{"compound": "trigonal La8Li2O25Si6", "space_group": "P3", "method": "DFT (r2SCAN)", "net moment [μB/atom]": 0.00}
{"compound": "Cu6Sn5", "space_group": "C2/c", "method": "DFT (r2SCAN)", "net moment [μB/atom]": 0.00}
{"compound": "tetragonal AuReTaTi", "space_group": "P4/nmm", "method": "DFT (PBEsol)", "net moment [μB/atom]": 0.00}
{"compound": "Y2IrO6", "space_group": "P42/mnm", "method": "DFT (r2SCAN)", "net moment [μB/atom]": 0.00}
{"compound": "monoclinic AuMoTa", "space_group": "C2/m", "method": "DFT (r2SCAN)", "net moment [μB/atom]": 0.00}
{"compound": "cubic Pt3Sb", "space_group": "Pm-3m", "method": "DFT (r2SCAN)", "net moment [μB/atom]": 0.00}
{"compound": "cubic AlI32K24Mg3", "space_group": "Fm-3m", "method": "r2SCAN+rVV10", "net moment [μB/atom]": 0.00}
{"compound": "Ta10Ni2Rh3", "space_group": "Pnnm", "method": "DFT (r2SCAN)", "net moment [μB/atom]": 0.00}
{"compound": "Nb5Ge3B", "space_group": "Pnma", "method": "DFT (r2SCAN)", "net moment [μB/atom]": 0.00}
{"compound": "rhombohedral AlBe4CuO6", "space_group": "R-3m", "method": "r2SCAN+U", "net moment [μB/atom]": 0.00}
{"compound": "Ni3MnO6", "space_group": "R3", "method": "hybrid DFT (HSE06)", "net moment [μB/atom]": 0.10}
{"compound": "tetragonal Ba4Hf2O11Sc2", "space_group": "P4/mmm", "method": "hybrid DFT (HSE06)", "net moment [μB/atom]": 0.00}
{"compound": "Ca2Rh3Si", "space_group": "R-3m", "method": "DFT (r2SCAN)", "net moment [μB/atom]": 0.00}
{"compound": "Zn2Fe3RhO8", "space_group": "P4332", "method": "r2SCAN+U", "remark": "the magnetic order is undecided", "net moment [μB/atom]": 1.07}
{"compound": "tetragonal FeGaRh2", "space_group": "I4/mmm", "method": "DFT (r2SCAN)", "net moment [μB/atom]": 1.13}
{"compound": "TaMo", "space_group": "Pm-3m", "method": "DFT (r2SCAN)", "net moment [μB/atom]": 0.00}
{"compound": "orthorhombic Be4CdTe5", "space_group": "Imm2", "method": "r2SCAN+rVV10", "net moment [μB/atom]": 0.00}
{"compound": "rhombohedral PPt8Te7", "space_group": "R3m", "method": "DFT (r2SCAN)", "net moment [μB/atom]": 0.00}
{"compound": "rhombohedral C2ScW", "space_group": "R-3m", "method": "DFT (r2SCAN)", "net moment [μB/atom]": 0.00}
{"compound": "tetragonal AlMg2NaTe4", "space_group": "I-42m", "method": "r2SCAN+rVV10", "net moment [μB/atom]": 0.00}
{"compound": "cubic Al8Pd7", "space_group": "Pm-3m", "method": "DFT (r2SCAN)", "net moment [μB/atom]": 0.00}
{"compound": "monoclinic IO7SeTl", "space_group": "P21", "method": "r2SCAN+rVV10", "net moment [μB/atom]": 0.00}
{"compound": "rhombohedral Ir3LiTa", "space_group": "R-3m", "method": "DFT (r2SCAN)", "net moment [μB/atom]": 0.00}
{"compound": "CsKAgTeBr", "space_group": "Cmc21", "method": "r2SCAN+rVV10", "net moment [μB/atom]": 0.00}